Calculated properties

## LaNiIrAl5 (Imm2)
DFT-r2SCAN results
real part of the relative permittivity at 633 nm: -1.0
Im(ε) at 633 nm: 18

## ZrRhAuZn (I-4m2)
DFT-r2SCAN results
nearest-neighbour bond length d(Rh–Zn): 2.83 Å
nearest-neighbour bond length d(Zr–Au): 2.83 Å
nearest-neighbour bond length d(Zr–Rh): 2.83 Å

## CaMnCl₄ (P2/m)
r2SCAN+U+rVV10 shifted to the HSE06 gap results
RI at 589 nm (along a): 1.74
n_c(589 nm): 1.78
index of refraction along b at a wavelength of 589 nm: 1.78

## ordered Zr₁.₅Ti₀.₅Pd (Cmmm)
DFT-r2SCAN results
E_form: -0.4 eV atom⁻¹

## Zr₂TaB₆ (P6/mmm)
DFT-r2SCAN results
single-crystal elastic constant C11: 587 GPa
single-crystal elastic constant C12: 83.9 GPa
single-crystal elastic constant C13: 156 GPa
single-crystal elastic constant C33: 431 GPa
single-crystal elastic constant C44: 252 GPa

## YBiRu₂O₇ (Imma)
DFT-r2SCAN results
Curie–Weiss temperature: -469 K

## K₃AgCo₂Br₈ (P-3m1)
r2SCAN+U+rVV10 results
atomic volume: 32 Å³ per atom

## SrPd₄Sn₄ (I4/m)
DFT-r2SCAN results
Sr 4d PDOS at E_F (states/eV/Sr atom): 0.29
Pd 4d PDOS at E_F (states/eV/Pd atom): 0.080
Sn 5s PDOS at E_F (states/eV/Sn atom): 0.046
Sn 5p PDOS at E_F (states/eV/Sn atom): 0.16